First-principles data

PBEsol run on AlInN2 [#8], V_Al (q = 0) (site 2 of 3), simulation box of 36 atoms finished: M_tot per cell = 3.001 μ_B
PBE run on antimony(III) selenide, Ge_Sb (6-fold site) in a sheet, 4.17% Ge doping finished: M_tot per cell = 1 μ_B, maximum local spin moment = 0.154 μ_B